First-principles data

a-In–Ga–Zn–O with cation ratio In:Ga:Zn = 4:1:1, O atom (bonded to 2 In, 1 Ga and 1 Zn; 2.52 Å from the defect) at an O vacancy with one H 3.6 Å away (charge -1; as H on metal; the missing O was bonded to 2 In, 1 Ga and 1 Zn; the metals nearest to the vacant site are Zn at 1.8 Å, In at 1.8 Å, Zn at 2.5 Å, In at 2.7 Å and In at 3.5 Å) / LAK on r²SCAN geometries (remark: such values missed their lab check; a learned potential made the glass; it may ionize in a larger cell; metals trap two of the electrons, and in HSE06 such forms are almost never as stable as charge +1; the sign means little, as η is near 1) / quadrupole coupling C_Q of ¹⁷O: 2.69 MHz
amorphous Ga-Zn-O with Ga:Zn = 1:1, O atom (bonded to 1 Ga and 2 Zn; 2.95 Å from the defect) at interstitial H (charge -1; as H on metal; nearest metals Zn at 1.6 Å, Zn at 1.6 Å, Ga at 2.7 Å, Ga at 3.0 Å and Ga at 3.4 Å) / HSE06 on r²SCAN geometries (remark: such values missed their lab check; a learned potential made the glass; usually not the lowest form at this charge; includes a lasting rearrangement of the glass) / quadrupole coupling C_Q of ¹⁷O: 5.50 MHz
amorphous Ga-Zn-O with Ga:Zn = 5:1, O atom (bonded to 3 Ga; 2.41 Å from the defect) at interstitial H (charge -1; as H on metal; nearest metals Zn at 1.6 Å, Ga at 1.7 Å, Ga at 3.0 Å, Ga at 3.1 Å and Ga at 3.6 Å) / HSE06 on r²SCAN geometries (remark: such values missed their lab check; a learned potential made the glass; usually not the lowest form at this charge) / quadrupole coupling C_Q of ¹⁷O: 5.73 MHz
amorphous In-Ga-O with In:Ga = 3:1, O atom (bonded to 4 In; 2.79 Å from the defect) at an O vacancy holding one H (charge +1; as H on metal; the missing O was bonded to 3 In and 1 Ga; nearest metals In at 2.0 Å, In at 2.4 Å, Ga at 2.5 Å, In at 2.6 Å and In at 2.8 Å) / HSE06 on r²SCAN geometries (remark: such values missed their lab check; a learned potential made the glass; includes a lasting rearrangement of the glass) / quadrupole coupling C_Q of ¹⁷O: -2.72 MHz
amorphous In-Ga-O with In:Ga = 1:1, O atom (bonded to 2 In and 1 Ga; 2.82 Å from the defect) at two interstitial H from a split H2 (charge 0; as one H on metal and a hydroxyl; the metals nearest to either H are In at 1.8 Å, Ga at 2.3 Å, In at 2.7 Å, In at 2.7 Å and In at 2.8 Å) / HSE06 on r²SCAN geometries (remark: such values missed their lab check; a learned potential made the glass) / quadrupole coupling C_Q of ¹⁷O: 5.79 MHz
amorphous In-Ga-O with In:Ga = 2:1, O atom (bonded to 2 In and 1 Ga at 1.85 to 2.14 Å) (the higher in coupling of 2 such), defect-free, quenched sample 4 / HSE06 on r²SCAN geometries (remark: such values missed their lab check; a learned potential made the glass) / quadrupole coupling C_Q of ¹⁷O: 5.09 MHz
amorphous Ga-Zn oxide (Ga:Zn = 1:2), O atom (bonded to 4 Zn at 1.90 to 2.03 Å), defect-free, quenched sample 4 / HSE06 on r²SCAN geometries (remark: such values missed their lab check; a learned potential made the glass; the sign means little, as η is near 1) / quadrupole coupling C_Q of ¹⁷O: -2.29 MHz
a-In–Ga–Zn–O with cation ratio In:Ga:Zn = 1:2:1, O atom (bonded to 2 Ga and 1 Zn; 2.78 Å from the defect) at an O vacancy holding one H (charge +1; as H on metal; the missing O was bonded to 1 In and 2 Ga; nearest metals Ga at 1.7 Å, In at 2.7 Å, Ga at 2.9 Å, Ga at 3.0 Å and Zn at 3.1 Å) / HSE06 on r²SCAN geometries (remark: such values missed their lab check; a learned potential made the glass) / quadrupole coupling C_Q of ¹⁷O: 4.14 MHz
amorphous In-Zn-O with In:Zn = 5:1, O atom (bonded to 2 In and 2 Zn; 2.64 Å from the defect) at interstitial H (charge +1; as a hydroxyl; nearest metals Zn at 2.3 Å, Zn at 2.3 Å, In at 2.5 Å, In at 2.6 Å and In at 2.7 Å) / r2SCAN (remark: such values missed their lab check; a learned potential made the glass) / quadrupole coupling C_Q of ¹⁷O: -0.98 MHz / field-gradient asymmetry η: 0.58
a-In–Ga–Zn–O with cation ratio In:Ga:Zn = 3:1:1, O atom (bonded to 3 In and 1 Ga; 3.58 Å from the defect) at an O vacancy with one H 2.2 Å away (charge -1; as H on metal; the missing O was bonded to 4 In; the metals nearest to the vacant site are In at 1.8 Å, In at 2.0 Å, In at 2.4 Å, In at 2.6 Å and In at 3.7 Å) / r2SCAN (remark: such values missed their lab check; a learned potential made the glass; it may ionize in a larger cell; metals trap two of the electrons, and in HSE06 such forms are almost never as stable as charge +1) / quadrupole coupling C_Q of ¹⁷O: 2.51 MHz / field-gradient asymmetry η: 0.50
a-In–Ga–Zn–O with cation ratio In:Ga:Zn = 3:2:1, O atom (bonded to 3 In and 1 Ga; 2.81 Å from the defect) at an O vacancy (charge +2; the missing O was bonded to 2 In and 1 Ga; nearest metals Ga at 2.1 Å, In at 2.4 Å, In at 2.4 Å, In at 3.5 Å and Ga at 3.7 Å) / LAK on r²SCAN geometries (remark: such values missed their lab check; a learned potential made the glass; the sign means little, as η is near 1) / quadrupole coupling C_Q of ¹⁷O: -2.34 MHz
amorphous In-Zn oxide (In:Zn = 1:5), O atom (bonded to 4 Zn at 1.96 to 2.04 Å) (the higher in coupling of 2 such), defect-free, quenched sample 5 / r2SCAN (remark: such values missed their lab check; a learned potential made the glass) / quadrupole coupling C_Q of ¹⁷O: -2.54 MHz / field-gradient asymmetry η: 0.63
a-In–Ga–Zn–O with cation ratio In:Ga:Zn = 1:4:1, O atom (bonded to 2 Ga and 1 Zn; 1.97 Å from the defect) at an O vacancy holding two H (charge +2; as one H on metal and a hydroxyl; the missing O was bonded to 2 Ga and 1 Zn; nearest metals Ga at 1.9 Å, Ga at 2.2 Å, Zn at 2.6 Å, Ga at 3.0 Å and Ga at 3.6 Å) / r2SCAN (remark: such values missed their lab check; a learned potential made the glass) / quadrupole coupling C_Q of ¹⁷O: 4.61 MHz / field-gradient asymmetry η: 0.41
amorphous In-Ga-O with In:Ga = 1:2, O atom (bonded to 3 In at 2.05 to 2.09 Å), defect-free, quenched sample 8 / HSE06 on r²SCAN geometries (remark: such values missed their lab check; a learned potential made the glass) / quadrupole coupling C_Q of ¹⁷O: 5.60 MHz
a-In–Ga–Zn–O with cation ratio In:Ga:Zn = 1:1:4, O atom (bonded to 2 In and 2 Zn; 2.96 Å from the defect) at interstitial H (charge +1; as a hydroxyl; nearest metals Zn at 2.4 Å, Ga at 2.4 Å, Zn at 2.6 Å, In at 2.7 Å and Ga at 2.8 Å) / LAK on r²SCAN geometries (remark: such values missed their lab check; a learned potential made the glass; includes a lasting rearrangement of the glass) / quadrupole coupling C_Q of ¹⁷O: 2.00 MHz
amorphous In-Zn oxide (In:Zn = 1:1), O atom (bonded to 1 In and 3 Zn; 3.42 Å from the defect) at an O vacancy (charge 0; the missing O was bonded to 1 In and 2 Zn; nearest metals Zn at 1.7 Å, In at 1.8 Å, Zn at 2.3 Å, Zn at 3.4 Å and Zn at 3.5 Å) / HSE06 on r²SCAN geometries (remark: such values missed their lab check; a learned potential made the glass; the structure isn't a minimum in HSE06) / quadrupole coupling C_Q of ¹⁷O: 2.24 MHz